Calculations on the reaction Al(CH3)2Cl* → Al(CH3)2* + Cl* on Al-terminated γ-TiAl(110) precovered with 7.3 Br per nm² (cell cross-section 1.37 nm^2) with RPBE//rev-vdW-DF2 (remark: the layer has a lower arrangement that the search missed; the surface itself rearranges; may include a further rebuilding of the surface; any barrier to entering the layer is left out) yield an E_a,app (from the gas-phase reactant) of 0.35 eV. With rev-vdW-DF2, we obtain for the reaction Rh(Me-amd)(CO)2* → Rh(CH3NC(CH3)NCH2)(CO)2* + H* on Rh(111) precovered with 6.4 CH3 per nm² (1.57 nm² cell, Me-amd: N,N'-dimethylacetamidinate) (remark: this method missed its lab check on clean surfaces' barriers; any barrier to entering the layer is left out) an E_a,app (from the gas-phase reactant) of -1.56 eV. With RPBE//rev-vdW-DF2, we obtain for the reaction Ru(acac)3* → Ru(CH3C(O)CHC(CH2)O)(acac)2* + H* on Ru(10-15) precovered with 1.2 acac per nm² (1.69 nm² cell, acac: acetylacetonate) an E_a,app (from the gas-phase reactant) of 1.61 eV and a ΔE_a,app (covered − clean), with gas-phase reference states of 2.32 eV. With RPBE//rev-vdW-DF2, we obtain for the reaction Ru(chd)(CO)3* → Ru(cyclo[CH2CHCHCHCHCH])(CO)3* + H* on Al-terminated RuAl(100) precovered with 14.9 Al per nm² (1.61 nm² cell, chd: 1,3-cyclohexadiene) (remark: the layer is metastable) an E_a,app (from the gas-phase reactant) of 2.33 eV. With r2SCAN+rVV10//rev-vdW-DF2, we obtain for the reaction Ir(EtCp)(CO)2* → Ir(cyclo[C(CHCH3)CHCHCHCH])(CO)2* + H* on Ir(111) precovered with 5.6 NH per nm² (cell cross-section 1.61 nm^2) (remark: the same calculation in rev-vdW-DF2 missed its lab check on clean surfaces' barriers; the layer has a lower arrangement that the search missed; the layer rearranges into a higher form than its reference, and a lower one may exist; the search may have missed a lower arrangement of the layer) an E_a,app (from the gas-phase reactant) of -2.56 eV and a ΔE_a,app (covered − clean), with gas-phase reference states of 1.04 eV. Calculations on Si2H6(ad) → 2 SiH3(ad) on Si-terminated TaSi2(10-12), precovered with 15.7 F per nm² (cell cross-section 1.53 nm^2) with rev-vdW-DF2 (remark: this method missed its lab check on clean surfaces' barriers; the layer has a lower arrangement that the search missed; the barrier may be too high, as the path starts above the reactants' lowest state; the surface itself rearranges; counts from the reactant's rearranged layer; the top may be too high, as its layer is in a higher form than the reactant's; the search may have missed a lower arrangement of the layer; may include a further rebuilding of the surface; a lower path, on which other bonds change too, may exist) yield an E_a,app (from the gas-phase reactant) of 1.29 eV. Calculations on the reaction CO* → C* + O* on Si-terminated Mo3Si(110) precovered with 3.0 CO per nm² (1.35 nm² cell) with RPBE//rev-vdW-DF2 (remark: any barrier to entering the layer is left out) yield an E_a,app (from the gas-phase reactant) of 0.83 eV. With RPBE//rev-vdW-DF2, we obtain for the elementary step Mo((CH3)3CN)2Cl2* → Mo((CH3)3CN)Cl2* + (CH3)3CN* on an Cl-precovered (6.8 nm⁻²) Mo(110) slab (cell cross-section 1.75 nm^2) an E_a,app (from the gas-phase reactant) of 2.77 eV and a ΔE_a,app (covered − clean), with gas-phase reference states of 4.34 eV.